First-principles data

When Zn4GaAl4 (I4/mmm) is calculated with DFT (r2SCAN), the average atomic basin volume of zinc from Bader analysis is 15.9 Å3, the average atomic basin volume of gallium from Bader analysis is 18.9 Å3 and the average atomic basin volume of aluminum from Bader analysis is 14.3 Å3.

We ran DFT (r2SCAN) on Ba6PtAu2P (R3) and found that its average atomic basin volume of barium from Bader analysis is 37.4 Å3, its average atomic basin volume of platinum from Bader analysis is 47.9 Å3, its average atomic basin volume of gold from Bader analysis is 53.3 Å3 and its average atomic basin volume of phosphorus from Bader analysis is 45.3 Å3.

When MnAuAl2 (P4/mmm) is calculated with DFT (r2SCAN), the average atomic basin volume of manganese from Bader analysis is 15.8 Å3, the average atomic basin volume of gold from Bader analysis is 23.0 Å3 and the average atomic basin volume of aluminum from Bader analysis is 10.4 Å3.

We ran DFT (r2SCAN) on Co2GeSi (P21) and found that its average atomic basin volume of cobalt from Bader analysis is 10.9 Å3, its average atomic basin volume of germanium from Bader analysis is 12.2 Å3 and its average atomic basin volume of silicon from Bader analysis is 11.0 Å3.

When Cu5ZnGa2 (I4/mmm) is calculated with DFT (r2SCAN), the average atomic basin volume of copper from Bader analysis is 12.2 Å3, the average atomic basin volume of zinc from Bader analysis is 12.0 Å3 and the average atomic basin volume of gallium from Bader analysis is 13.2 Å3.

When Sc3IrGa3 (C2/m) is calculated with DFT (r2SCAN), the average atomic basin volume of scandium from Bader analysis is 12.1 Å3, the average atomic basin volume of iridium from Bader analysis is 26.6 Å3 and the average atomic basin volume of gallium from Bader analysis is 23.0 Å3.

We ran r2SCAN+rVV10 on Nb2Se3 (P3m1) and found that its average atomic basin volume of niobium from Bader analysis is 14.3 Å3 and its average atomic basin volume of selenium from Bader analysis is 24.3 Å3.

When Hf2NiAs (P2_1/m) is calculated with DFT (r2SCAN), the average atomic basin volume of hafnium from Bader analysis is 14.6 Å3, the average atomic basin volume of nickel from Bader analysis is 17.7 Å3 and the average atomic basin volume of arsenic from Bader analysis is 21.3 Å3.

We ran DFT (r2SCAN) on CrMnRuSb (F-43m) and found that its average atomic basin volume of chromium from Bader analysis is 12.0 Å3, its average atomic basin volume of manganese from Bader analysis is 11.8 Å3, its average atomic basin volume of ruthenium from Bader analysis is 18.2 Å3 and its average atomic basin volume of antimony from Bader analysis is 19.3 Å3.

When LaCH (C2/m) is calculated with DFT (r2SCAN), the average atomic basin volume of lanthanum from Bader analysis is 22.3 Å3, the average atomic basin volume of carbon from Bader analysis is 15.2 Å3 and the average atomic basin volume of hydrogen from Bader analysis is 11.3 Å3.

When Cs3Rb2Cl3F2 (I4/mmm) is calculated with r2SCAN+rVV10, the average atomic basin volume of cesium from Bader analysis is 40.8 Å3, the average atomic basin volume of rubidium from Bader analysis is 27.3 Å3, the average atomic basin volume of chlorine from Bader analysis is 43.0 Å3 and the average atomic basin volume of fluorine from Bader analysis is 17.3 Å3.

When SiNCl (Pca21) is calculated with r2SCAN+rVV10, the average atomic basin volume of silicon from Bader analysis is 3.4 Å3, the average atomic basin volume of nitrogen from Bader analysis is 16.8 Å3 and the average atomic basin volume of chlorine from Bader analysis is 31.9 Å3.

We ran r2SCAN+rVV10 on C7H6ClNO3S (P21/c) and found that its average atomic basin volume of carbon from Bader analysis is 10.6 Å3, its average atomic basin volume of hydrogen from Bader analysis is 5.6 Å3, its average atomic basin volume of oxygen from Bader analysis is 15.8 Å3, its average atomic basin volume of nitrogen from Bader analysis is 6.5 Å3, its average atomic basin volume of sulfur from Bader analysis is 15.2 Å3 and its average atomic basin volume of chlorine from Bader analysis is 30.7 Å3.

We ran r2SCAN+U on Cs2KUCl6 (Fm-3m) and found that its average atomic basin volume of cesium from Bader analysis is 45.1 Å3, its average atomic basin volume of potassium from Bader analysis is 19.5 Å3, its average atomic basin volume of uranium from Bader analysis is 21.2 Å3 and its average atomic basin volume of chlorine from Bader analysis is 39.1 Å3.

When Mn13Si3 (P4mm) is calculated with DFT (r2SCAN), the average atomic basin volume of manganese from Bader analysis is 11.9 Å3 and the average atomic basin volume of silicon from Bader analysis is 15.3 Å3.

When Ho4Po3S4 (C2/m) is calculated with r2SCAN+rVV10, the average atomic basin volume of holmium from Bader analysis is 16.1 Å3, the average atomic basin volume of polonium from Bader analysis is 42.8 Å3 and the average atomic basin volume of sulfur from Bader analysis is 27.7 Å3.